- ZnO in P6₃mc, hexagonal, IDB* configuration of the (101̄0) inversion domain boundary, under 2% tensile biaxial strain in the plane: PBEsol on r2SCAN geometries (remark: not checked against measurements) planar fault energy 121 mJ/m²
- O-deficient, Sr-doped monoclinic ZrO₂ (P21/c), 6.25% of cation sites holding Sr and 3.12% of O sites empty for charge neutrality, clamped to the polar phase's (001) plane at -2% biaxial strain, in its own lowest orientation, one quasi-random Zr30Sr2O62 cell: r2SCAN+rVV10 effective coordination of Sr atoms 5.5, average first-shell bond length of Sr 2.397 Å, effective coordination of Zr atoms 6.4, average first-shell bond length of Zr 2.118 Å, effective coordination of O atoms 3.3, average first-shell bond length of O 2.123 Å
- α-quartz SiO₂, H in an interstitial position paired with H in an interstitial position (Hᵢ–Hᵢ), charge 0, C2 symmetry: PBEsol at r2SCAN's lattice length of the defect's H-H bond 0.756 Å
- amorphous InGaZnO4 (cooled at 270 K/ps), Zn atom (bonded to 4 O; 3.11 Å from the defect) at an O vacancy (charge +2; the missing O was bonded to 1 In, 1 Ga and 1 Zn; nearest metals Zn at 2.0 Å, In at 2.3 Å, Ga at 2.5 Å, Zn at 3.1 Å and In at 3.3 Å): HSE06 on r2SCAN geometries (remark: such values missed their lab check; a learned potential made the glass) ⁶⁷Zn quadrupole coupling constant (C_Q) 19.8 MHz
- bare Ru(0001), F atom (bonded to Hf) of intact adsorbed HfF4, coverage 0.99 per nm²: r2SCAN+rVV10 r(F-Hf) 1.90 Å, height relative to the topmost heavy atom of the surface before adsorption 3.9 Å
- SiH₂I₂_ad → SiH₂I_ad + I_ad on PtSi (011) (Si-terminated, axes b < a < c): rev-vdW-DF2 Si–I distance in the transition state, breaking bond 2.72 Å, abs(ν_imag) at the TS, rigid slab 106 cm^-1, net QTAIM charge on the adsorbate in the transition state 0.03 e, ZPE correction to the forward barrier -0.04 eV
- bare (111) face of copper, MoCl5 adsorbed on a full inhibitor layer of pyridine (bound by pyridine → C5H4N* + ½ H2; 4.7 per nm²), less one molecule per cell,, 1.48 nm² cell, gas at 10 Pa: transition-state theory on rev-vdW-DF2//r2SCAN+rVV10 (remark: not checked against measurements; with estimated vibrations) lg θeq for molecular adsorption at 400 °C, with no reactions considered 0.0
- gas-phase ion-pair dissociation e⁻ + AgCl(PH₃) → Ag(PH₃)⁺ + Cl⁻ + e⁻: B2GP-PLYP-D3(BJ)//ωB97X-D3(BJ) (remark: not checked against measurements) thermochemical threshold Eth(0 K) 6.58 eV
- freestanding (211)-oriented antipolar Pbca ZrO₂ thin film with a thickness of 4 cation layers, indexed on a 10.1 × 5.3 × 5.1 Å cell, bare: PBEsol on r2SCAN+rVV10 geometries (remark: not checked against measurements) surface energy γ (mean of both faces) 1.19 J m⁻², energy difference E − Em (m: bulk monoclinic P21/c phase) 464.8 meV per cation, E(parent bulk) − E(monoclinic P21/c bulk) 41.0 meV per cation, absolute vacuum-level difference between the two surfaces 0.00 eV
- metathesis reaction Al(C₂H₅)₃ + Al(CH₃)₃ → Al(C₂H₅)₂(CH₃) + Al(C₂H₅)(CH₃)₂ in the gas phase: ωB97M-V//ωB97X-D3(BJ) (remark: not checked against measurements) enthalpy of reaction at 298 K -0.4 kJ mol⁻¹, Gibbs free energy of reaction at 100 °C and 1 bar -8.7 kJ mol⁻¹, Gibbs free energy of reaction at 200 °C and 1 bar -11.1 kJ mol⁻¹, Gibbs free energy of reaction at 300 °C and 1 bar -13.5 kJ mol⁻¹, Gibbs free energy of reaction at 400 °C and 1 bar -15.9 kJ mol⁻¹
- an isolated pair of neutral Mg and Lu atoms, lowest electronic state found, spin-unrestricted: scalar-relativistic r2SCAN (remark: spin-contaminated, so the true ground state's may differ) net number of unpaired electrons at 2 Å 1, net number of unpaired electrons at 2.2 Å 1, net number of unpaired electrons at 2.6 Å 1, net number of unpaired electrons at 2.8 Å 1
- SrPdIn2 in Cmcm, r2SCAN structure, axes a < c < b: LAK + Boltzmann transport with a constant relaxation time (remark: the same calculation in r2SCAN missed its lab check on Hall coefficients for a constant mean free path) weak-field ordinary Hall coefficient at 295 K with the magnetic field along the a axis -1.15 ×10⁻¹⁰ m³/C, ordinary Hall coefficient for B ∥ b and ωcτ ≪ 1 at 295 K (RH < 0 for electrons) 6.56 ×10⁻¹⁰ m³/C, normal Hall coefficient at 295 K in a weak magnetic field parallel to c (negative for n-type conduction) 2.41 ×10⁻¹⁰ m³/C, direction-averaged ordinary low-field Hall coefficient RH at 295 K (negative for electrons) 2.61 ×10⁻¹⁰ m³/C
- polar orthorhombic HfO₂ in Pca2₁, orthorhombic, B atom occupying an O lattice site (B_O), on the 4a site with 3 Hf + 1 O neighbours at a mean 2.21 Å: HSE (remark: a charge may not be stable; the host's gap may be too narrow) (2+/3+) thermodynamic transition level above the valence band edge 3.86 eV, (2+/3+) thermodynamic transition level below the conduction band edge 2.21 eV, (+/2+) thermodynamic transition level above the valence band edge 3.91 eV, (+/2+) thermodynamic transition level below the conduction band edge 2.16 eV, (0/+) thermodynamic transition level above the valence band edge 4.11 eV, (0/+) thermodynamic transition level below the conduction band edge 1.96 eV
- sinoite (Si₂N₂O), N vacancy (V_N), charge 0, spin 1/2, about C1 symmetry, nucleus: O with 2 Si at 1.62 to 1.63 Å, 1.62 Å from the atom with the most spin: HSE (remark: a lower, rearranged state exists; the state is in doubt) p-projected spin magnetization within the atom's PAW sphere 0.045 electrons
- La/Ta co-substituted Pca2₁ ZrO₂ (La on 3.12% of cation sites, Ta on 3.12% of cation sites), stress-free, one quasi-random Zr30LaTaO64 cell, uniform polarization reversal with oxygen crossing the cation planes, through Pbcm: r²SCAN (remark: the same calculation in r2SCAN+rVV10 missed its lab check; real films switch at far lower fields) intrinsic coercive field from max. dE/dP along the path, forward switching 14.6 MV/cm, intrinsic switching field from the maximum slope of the energy path, backward 14.9 MV/cm
- amorphous Al₂O₃ with 7.2 OH per 100 Å² of surface, reaction O-H* + Mo(NtBu)2(NMe2)2 → O-Mo(NtBu)2(NMe2)* + HNMe2 (Mo(NtBu)2(NMe2)2 = bis(tert-butylimido)bis(dimethylamido)molybdenum) at a full inhibitor layer of aniline (bound by aniline + OH* → C6H6N* + H2O; 4.5 per nm²), 1.11 nm² cell: optB88-vdW//r2SCAN+rVV10 (remark: not checked against measurements; a surface atom is drawn up, over an unknown barrier; from a constrained structure, not a true saddle; one patch of a glass that a learned potential made; the slab has a lower form) energy of the transition state with respect to the separated reactants 9.73 eV, shift of the transition-state energy by the inhibitor, inhibited less uninhibited surface, each at its best site 11.01 eV
- first intermediate in the aqueous cleavage of the Si-O bond of Si(OH)2-O in the ring Si(OH)2O(SiH2O)4 (a cluster model of SiO2) by HF2⁻, 3 further explicit waters, etchant at 1 mol/L, associative path; at this point: adduct: B3LYP-D4/C-PCM r(Si–O_leaving) 1.746 Å, silicon–fluorine distance in the new bond 1.766 Å, entering group–reaction centre–leaving group bond angle 179 °
- H interstitial defect in amorphous In₂O₃, mean over samples: DD-PBE0 + transition-state theory with r2SCAN prefactors (remark: a learned potential made the glass; the activation energy is too high, to judge by measurements) log₁₀(D / cm² s⁻¹) in charge state +1 at 100 °C -18.3, log₁₀(D / cm² s⁻¹) in charge state +1 at 200 °C -14.8, log₁₀(D / cm² s⁻¹) in charge state +1 at 300 °C -12.4, log₁₀(D / cm² s⁻¹) in charge state +1 at 400 °C -10.8
- two-atom system of uncharged Co and Cu in free space, lowest electronic state found, relative to the separate atoms: scalar-relativistic ωB97M-V (remark: not checked against measurements) interaction energy at a separation of 0.25 Å 8298.5 eV, interaction energy at a separation of 0.3 Å 5369.5 eV, interaction energy at a separation of 0.35 Å 3671.6 eV, interaction energy at a separation of 0.4 Å 2529.8 eV, interaction energy at a separation of 0.45 Å 1728.0 eV, interaction energy at a separation of 0.5 Å 1206.7 eV
- the gas-phase ion-pair formation e⁻ + ReOF2 → ReF2⁺ + O⁻ + e⁻: CCSD(T)//ωB97X-D3(BJ) (remark: not checked against measurements; some of this molecule's thresholds have a large triples correction) thermochemical threshold Eth(0 K) 14.57 eV
- clean 2×1-reconstructed Si(001) surface, band of the antisymmetric Si-H stretch of SiH2 bonded to Si (mixed with the Si-H stretch of SiH2 bonded to Ge and Si; one mode per cell) at the reacting site after the step Si2H6(g) → Si2H5* + H* (at the two atoms of one dimer (bare Si and bare Ge)), 2.4 nm² cell: r2SCAN+rVV10 (remark: the product may have lower forms) harmonic frequency 2219 cm^-1, anharmonic wavenumber ν̃_anh (Morse approximation) 2140 cm^-1, vibrational wavenumber in the harmonic approximation with hydrogen exchanged for deuterium 1603 cm^-1
- amorphous In-Ga oxide (In:Ga = 3:1), O atom (bonded to 3 In and 1 Ga; 3.45 Å from the defect) at interstitial H (charge -1; as H on metal; nearest metals In at 1.8 Å, In at 2.0 Å, Ga at 2.8 Å, In at 3.0 Å and Ga at 3.7 Å): HSE06 on r2SCAN geometries (remark: such values missed their lab check; a learned potential made the glass; usually not the lowest form at this charge) nuclear quadrupole coupling constant C_Q of ¹⁷O -3.20 MHz
- one Mn atom on a free-standing 1H-WS₂ sheet missing one complete WS_6 trigonal prism: r2SCAN+rVV10 (remark: this method missed its lab check; the empty opening is metastable) Eb at the lowest-energy site, relative to the free atom (positive = bound) 5.85 eV, lowest-energy-site energy with respect to bulk manganese -2.40 eV, energy relative to an adatom on the pristine sheet at its deepest site -5.23 eV
- gaseous PdH2, name: palladium dihydride: ωB97X-D3(BJ) (remark: a species has a lower, rearranged form) vibrational zero-point energy 0.270 eV
- rock-salt SnP in Fm-3m: r2SCAN+SOC + Boltzmann transport (remark: the same calculation in r2SCAN missed its lab check) electron-phonon resistivity ρe-ph at T = 295 K 9.31 uOhm cm, electron-phonon resistivity ρe-ph at T = 373 K 12.0 uOhm cm, electron-phonon resistivity ρe-ph at T = 673 K 22.3 uOhm cm
- solid C12H28O4Si (SMILES CC(C)O[Si](OC(C)C)(OC(C)C)OC(C)C), molecular crystal, space group I41/a, 2 formula units per primitive cell: rev-vdW-DF2 (remark: this method missed its lab check on differences between like compounds) vibrational zero-point energy of the vapour relative to the solid -4.9 kJ mol⁻¹
- wurtzite GaN in P63mc, P on Ga's site, charge +2, C3v symmetry, local vibrational mode: the 3rd highest of 5, mainly a stretch of N-P: r²SCAN (remark: may lie within the host's longitudinal optical band) harmonic ¹⁴N → ¹⁵N isotope shift for an N atom 1.70 Å from the defect P atom -13.9 cm^-1
- an O vacancy near the interface of amorphous Al2O3 on amorphous SiO2, 5.9 Å into the amorphous SiO2 from interface 2, at a site bonded to 2 Si: HSE (remark: one site in one model; a metastable level; not converged with the cell's size; this method missed its lab check; includes rebonding) ε_vert(+2→+1) − E_VBM(a-Al₂O₃) 5.39 eV, structural relaxation energy after vertical charging, q = +2 to q = +1 2.45 eV, ε_vert(+1→+2) − E_VBM(a-Al₂O₃) 0.80 eV, structural relaxation energy after vertical charging, q = +1 to q = +2 2.13 eV, mass-weighted atomic displacement on charge capture or emission, ΔQ (+2/+1) 4.3 amu^½ Å
- loss of H⁻ from CaH₂ on gas-phase electron attachment to leave neutral CaH: PBE0-D3(BJ)//ωB97X-D3(BJ) (remark: not checked against measurements) thermochemical threshold Eth(0 K) 1.78 eV
- cubic Al₃Zr, averaged over orientations, single crystal with fully diffuse surfaces: r2SCAN+SOC + a Boltzmann size-effect model (remark: not checked against measurements; its bulk resistivity comes from a calculation that missed its lab check) electrical resistivity at T = 295 K for a square cross-section interconnect line with 5 nm width 28.7 uOhm cm, electrical resistivity at T = 295 K for a square cross-section interconnect line with 10 nm width 19.1 uOhm cm, electrical resistivity at T = 295 K for a square cross-section interconnect line with 20 nm width 14.3 uOhm cm, electrical resistivity at T = 295 K for a square cross-section interconnect line with 50 nm width 11.5 uOhm cm
- 4H-SiC in P6₃mc, hexagonal, W atom occupying a C lattice site (W_C), 4H polytype, hexagonal (h) C site, neutral, W relaxed off the site, like an interstitial beside a vacancy, 1e20 defects/cm³: HSE06 (partly with r2SCAN force constants) + T-matrix and Boltzmann transport (remark: the same calculation in r2SCAN missed its lab check; from a small supercell, whose images affect the defect strongly) ⟨τph-def⁻¹⟩ at 2 THz (IFC perturbation only) 0.29 ns⁻¹, ⟨τph-def⁻¹⟩ at 3 THz (IFC perturbation only) 1.5 ns⁻¹, ⟨τph-def⁻¹⟩ at 4 THz (IFC perturbation only) 5.4 ns⁻¹, ⟨τph-def⁻¹⟩ at 6 THz (IFC perturbation only) 56 ns⁻¹, ⟨τph-def⁻¹⟩ at 8 THz (IFC perturbation only) 200 ns⁻¹, ⟨τph-def⁻¹⟩ at 12 THz (IFC perturbation only) 160 ns⁻¹
- gas-phase DI channel e⁻ + SiF₃(NH₃) → 2e⁻ + SiF₂(NH₃)⁺ + F: B2GP-PLYP-D3(BJ)//ωB97X-D3(BJ) (remark: not checked against measurements) thermochemical threshold Eth(0 K) 12.19 eV